Within HSE06, C on Si's site near the interface of nitrided SiO2 on the polar faces of 4H-SiC (3.2 Å into the 4H-SiC from interface 1, the Si face, (0001), of 4H-SiC against nitrided SiO2, at a site bonded to 4 C) (remark: one site in one model) is found to have a total spin magnetization in charge state +1 of 1 μB, a nearest-neighbour distance of the C atom (C–C), q = +1 of 1.504 Å, a net atomic charge on the C atom from IAO population analysis, charge state +1 of 0.21 e and a max. Hirshfeld spin per atom (C, q = +1) of 0.57 μB.